Simulation summary

ωB97X-D3(BJ) gives the saddle point for the gas-phase Mo(CH₃)₃F₃ + Al(CH₃)₃ → Mo(CH₃)₄F₂ + Al(CH₃)₂F ligand-exchange reaction (singlet path, step 2 of 2) an Al-F bond distance (bond that forms during the reaction) of 1.71 Å and a Mayer bond order (MBO) of the Al–F bond created during the reaction of 0.83.